{"compound": "CrTiZrN3", "space_group": "I4mm", "system": "(110) surface, 6.5 Å film", "method": "HSE06", "magnetic moment per atom [μB/atom]": 0.51}
{"compound": "CaCo4As2", "system": "(100) film, about 14 Å thick (on the ordered crystal's own axes), with Bi for the outermost As", "method": "HSE06", "magnetic moment per atom [μB/atom]": 0.96}
{"compound": "CaBe2Ge2-type ThCo2P2(100)", "system": "thickness t = 6.0 Å", "method": "r2SCAN", "magnetic moment per atom [μB/atom]": 0.10}
{"compound": "tetragonal Ti2Ag3", "space_group": "I4/mmm", "method": "r2SCAN+D3(BJ)-ATM", "magnetic moment per atom [μB/atom]": 0.43}
{"compound": "half-Heusler ErAuSn", "space_group": "F-43m", "method": "r2SCAN", "magnetic moment per atom [μB/atom]": 0.97}
{"compound": "tetragonal CoCu3Al4(110)", "space_group": "P4/mmm", "system": "thickness t = 6.2 Å", "method": "r2SCAN", "magnetic moment per atom [μB/atom]": 0.11}
{"compound": "cubic Cs2NaTiBr6(110)", "space_group": "Fm-3m", "system": "thickness t = 15.4 Å", "method": "HSE06", "magnetic moment per atom [μB/atom]": 0.10}
{"compound": "tetragonal Cs2UI2Br4", "space_group": "I4/mmm", "method": "PBEsol", "magnetic moment per atom [μB/atom]": 0.22}
{"compound": "tetragonal CoAu8(100)", "space_group": "I4/mmm", "system": "thickness t = 4.3 Å", "method": "r2SCAN", "remark": "not the ground state", "magnetic moment per atom [μB/atom]": 0.28}
{"compound": "tetragonal Pt4Ni(110)", "space_group": "I4/m", "system": "thickness t = 12.9 Å", "method": "BEEF-vdW", "magnetic moment per atom [μB/atom]": 0.35}
{"compound": "orthorhombic HfCrSi(100)", "space_group": "Pnma", "system": "thickness t = 13.3 Å", "method": "vdW-DF2", "magnetic moment per atom [μB/atom]": 0.26}
{"compound": "trigonal MnPd2O6", "space_group": "P-31m", "system": "2D sheet, number of layers: 1", "method": "rVV10", "magnetic moment per atom [μB/atom]": 0.33}
{"compound": "orthorhombic Nb2Co3Cu(010)", "space_group": "Ama2", "system": "thickness t = 4.1 Å", "method": "HSE06", "magnetic moment per atom [μB/atom]": 0.77}
{"compound": "triclinic BaRh2F12", "space_group": "P-1", "system": "2D sheet, 2-layer-thick film", "method": "HISS", "magnetic moment per atom [μB/atom]": 0.27}
{"compound": "trigonal Li2UN2(10-11)", "space_group": "P-3m1", "system": "thickness t = 10.5 Å", "method": "r2SCAN", "magnetic moment per atom [μB/atom]": 0.40}
{"compound": "tetragonal CoNi5Cu4(110)", "space_group": "P4/mmm", "system": "thickness t = 7.0 Å", "method": "WC", "magnetic moment per atom [μB/atom]": 0.43}
{"compound": "rhombohedral Ru2CoNi2Al3(11-20)", "space_group": "R3m", "system": "thickness t = 8.2 Å", "method": "r2SCAN+rVV10", "magnetic moment per atom [μB/atom]": 0.44}
{"compound": "nickel trifluoride", "system": "(11-20)-oriented slab, approximately 10 Å thick, with Cl on the outermost F sites", "method": "HSE06", "magnetic moment per atom [μB/atom]": 0.38}
{"compound": "Co2AgAl", "space_group": "P3m1", "system": "(11-20) surface, 6.7 Å film", "method": "r2SCAN", "magnetic moment per atom [μB/atom]": 0.93}
{"compound": "trigonal TlMnVCl6(11-20)", "space_group": "P312", "system": "thickness t = 9.5 Å", "method": "HSE06", "magnetic moment per atom [μB/atom]": 0.78}
{"compound": "FeNbGe2", "space_group": "P4/nmm", "method": "v2-sregTM", "magnetic moment per atom [μB/atom]": 0.68}
{"compound": "hexagonal MnNi3", "space_group": "P6_3/mmc", "method": "HSE06", "magnetic moment per atom [μB/atom]": 1.54, "experimental value": "MnNi3 (Cu3Au(L1_2) type, ordered, Pm-3m): saturation moment per atom 1.1 μB (extrapolated to 0 K, highest reported value)"}
{"compound": "U2N3", "space_group": "P-3m1", "system": "(0001) surface, 5.7 Å film", "method": "PBEsol", "magnetic moment per atom [μB/atom]": 0.60}
{"compound": "orthorhombic Ni5Sn(100)", "space_group": "Cmmm", "system": "thickness t = 7.3 Å", "method": "HSE06", "remark": "doubtful: the run may have ended in a false, metastable or unconverged electronic or spin state", "magnetic moment per atom [μB/atom]": 0.56}